Computed values

Crystal & Space group & Case & Theory & Remark & ΔH$_f$ [eV per atom] & experiment \\
\hline
monoclinic BiSbSTe$_2$ & C2/m & - & DFT-PBEsol & doubtful: it includes the strain energy of another functional's geometry & -0.2 & - \\
cubic Ru$_2$FePb & Fm$\bar{3}$m & - & DFT-r2SCAN & - & 0.3 & - \\
rhombohedral SbVC$_2$ & R3m & 2D sheet, 1L & PBE+D3(BJ) & - & 0.8 & - \\
monoclinic In$_2$GaAl$_3$Sb$_5$As & Cm & - & DFT-r2SCAN & - & -0.3 & - \\
trigonal CuFeSe$_2$ & P3m1 & - & MACE-MPA-0 (machine-learned potential) & - & -0.1 & - \\
TiB & Pnma & - & DFT-PBE & doubtful: it includes the strain energy of another functional's geometry & -0.8 & formation enthalpy = -160 kJ/mol (298 K) \\
cubic CsRbSnI$_6$ & F$\bar{4}$3m & - & PBEsol+D3(BJ) & - & -1.6 & - \\
In2CS & R3m & - & PET-OMat-S (machine-learned potential) & - & 0.2 & - \\
tetragonal CoNiFe$_{14}$N$_4$ & I4/mmm & - & DFT-PBE & - & 0.0 & - \\
orthorhombic InGa$_3$Sb$_3$As & Amm2 & - & PBE+D3(BJ) & - & -0.1 & - \\
2H-SnS$_2$ & P$\bar{3}$m1 & - & DFT (LDA) & doubtful: it includes the strain energy of another functional's geometry & -0.5 & formation enthalpy = -40 kcal/mol (berndtite) \\
trigonal Rb$_2$PdC$_2$ & P$\bar{3}$m1 & - & PET-OMat-S+D3(BJ) (machine-learned potential) & - & 0.0 & - \\
Ti2Te2P & R-3m & - & rev-vdW-DF2 & - & -0.9 & - \\
monoclinic ordered Si$_{1.5}$Ge$_{1.5}$N$_4$ & C2 & - & PET-OMat-S (machine-learned potential) & - & -0.6 & - \\
tetragonal YSc$_4$N$_5$ & I4/mmm & - & PW91 & doubtful: it includes the strain energy of another functional's geometry & -2.1 & - \\
MgZnGe2O6 & Cm & - & DFT-PBEsol & - & -1.7 & - \\